DFT results

InGaZnO4 with an amorphous structure, Ga atom (bonded to 5 O at 1.83 to 2.09 Å), defect-free, melt-quenched sample 8 / r2SCAN with semicore states (remark: such values missed their lab check; a learned potential made the glass) / quadrupole coupling C_Q of ⁷¹Ga: -12.0 MHz